DFT results

- interstitial O at the Σ5 symmetric tilt grain boundary (310)[001] in Al3Sc with the L12 (Cu3Au) structure, ground-state interstitial site, Γ = 1/1.06 atoms/nm²: r2SCAN (remark: not checked against measurements) segregation energy referenced to an interstitial site in bulk Al3Sc (negative values favor segregation) -0.92 eV